[PBEsol+D3] In4Al3As4Sb3 in Imm2, neutral As monovacancy (site 4 of 4), 28-atom cell, from the pure elements (remark: doubtful: it includes the strain energy of another functional's geometry): defect formation energy = 2.63 eV
[r2SCAN] Ti6IrGe2 in P-62m, neutral Ti monovacancy (14-fold site), 27-atom cell, from the pure elements: defect formation energy = 2.49 eV
[rev-vdW-DF2] Pb6Cd2SeTe7 in Pm, neutral antisite Cd on the Pb sublattice (site 6 of 6), 32-atom cell, from the pure elements (remark: doubtful: it includes the strain energy of another functional's geometry): defect formation energy = 0.24 eV
[r²SCAN+D3(BJ)-ATM] In5AlAs6 in P31m, neutral As vacancy (site 3 of 3), 36-atom cell, from the pure elements (remark: doubtful): defect formation energy = 2.80 eV
[r²SCAN+SOC] PdAg2GaF6 in P-1, neutral interstitial He atom, 30-atom cell, from the pure elements (remark: doubtful: it includes the strain energy of another functional's geometry): defect formation energy = 0.68 eV
[PBEsol] Ag12InSn3 in P4/mmm, neutral Ag monovacancy (site 4 of 5), 32-atom cell, from the pure elements: defect formation energy = 0.60 eV
[PET-OMat-S (machine-learned potential)] VPt5Ni6 in Immm, neutral Ni monovacancy (next to 4 Ni, 6 Pt and 2 V), 36-atom cell, from the pure elements: defect formation energy = 1.24 eV
[OFR2] Ir7Pt in Fm-3m, neutral Pt-on-Ir antisite (next to 10 Ir and 2 Pt), 32-atom cell, Pt-rich (remark: doubtful: it includes the strain energy of another functional's geometry): defect formation energy = 0.10 eV